First-principles data

With PBEsol+DMFT, we obtain for Mn10Ge3Si3 (space group P-62m) a max. long-lived d moment (PM state) of 2.936 μB and a largest instantaneous d-shell magnetic moment of 3.246 μB.

With PBEsol+DMFT, we obtain for AlMn6Sn5Zr (space group P-6m2, no. 187) a max. long-lived d moment (PM state) of 2.213 μB and a largest instantaneous d-shell magnetic moment of 2.792 μB.

With PBEsol+DMFT, we obtain for Bi substituting for Si (site 1 of 3) in VNi2Si3 (space group P-4m2) (16.7% Bi) a max. long-lived d moment (PM state) of 1.139 μB and a largest instantaneous d-shell magnetic moment of 2.218 μB.

With PBEsol+DMFT, we obtain for the Mn3N (11-20) surface (space group P-6m2, no. 187) (7.7 Å thick) a max. long-lived d moment (PM state) of 3.862 μB and a largest instantaneous d-shell magnetic moment of 3.951 μB.

Calculations on a Sb(Cu) center in T′-phase lanthanum cuprate (1 out of 5) with PBEsol+DMFT yield a max. long-lived d moment (PM state) of 0.044 μB and a largest instantaneous d-shell magnetic moment of 0.503 μB.

With PBEsol+DMFT, we obtain for a neutral Ni(Cr) center in CrGeNi (space group Cmcm, no. 63) (24-atom simulation cell) a max. long-lived d moment (PM state) of 2.793 μB and a largest instantaneous d-shell magnetic moment of 3.224 μB.

With PBEsol+DMFT, we obtain for a vanadium substitutional on chromium in CrFeLaP2 (space group I-4m2, no. 119) (1 out of 5) a max. long-lived d moment (PM state) of 1.275 μB and a largest instantaneous d-shell magnetic moment of 2.294 μB.

Calculations on a neutral Au-on-S antisite in Mn2AuS4 (space group Fd-3m) (28-atom cell) with PBEsol+DMFT yield a max. long-lived d moment (PM state) of 2.871 μB and a largest instantaneous d-shell magnetic moment of 3.179 μB.

Calculations on Co substituting for Ni in TiNiSb (space group F-43m) (1 in 8) with PBEsol+DMFT yield a max. long-lived d moment (PM state) of 0.322 μB and a largest instantaneous d-shell magnetic moment of 1.674 μB.

Calculations on Al5Co4Mn (space group P4/mmm, no. 123) with PBEsol+DMFT yield a max. long-lived d moment (PM state) of 2.209 μB and a largest instantaneous d-shell magnetic moment of 2.735 μB.

Calculations on full-Heusler AlCo2Fe with PBEsol+DMFT yield a max. long-lived d moment (PM state) of 2.567 μB and a largest instantaneous d-shell magnetic moment of 2.778 μB.

With PBEsol+DMFT, we obtain for Cr4Se8Sr (space group R-3m, no. 166) a max. long-lived d moment (PM state) of 2.990 μB and a largest instantaneous d-shell magnetic moment of 3.262 μB.

With PBEsol+DMFT, we obtain for NiPSc (space group Pnma, no. 62) a max. long-lived d moment (PM state) of 0.029 μB, a largest instantaneous d-shell magnetic moment of 0.978 μB and a m*/m_band of 1.106.

Calculations on the marcasite-type nickel diselenide (0 0 1) surface (5.4 Å thick) with PBEsol+DMFT yield a max. long-lived d moment (PM state) of 0.228 μB, a largest instantaneous d-shell magnetic moment of 1.090 μB and a m*/m_band of 1.486.

With PBEsol+DMFT, we obtain for a Mg(Si) center in full-Heusler Co2FeSi (1 out of 8) a max. long-lived d moment (PM state) of 2.550 μB and a largest instantaneous d-shell magnetic moment of 2.755 μB.

Calculations on a Re(Co) center in hcp cobalt (space group P63/mmc, no. 194) (1 out of 36) with PBEsol+DMFT yield a max. long-lived d moment (PM state) of 0.700 μB and a largest instantaneous d-shell magnetic moment of 1.597 μB.